First-principles data

r2SCAN solubility by mass action in a pair-diffusion simulation run on sample of Si with an initial P concentration of 5×10²⁰ cm⁻³ in the top 40 nm and a background B concentration of 1×10¹⁸ cm⁻³, held at 1210 °C for 0.001 seconds finished: active dopant conc. (surface) = 29.3 10¹⁹ cm⁻³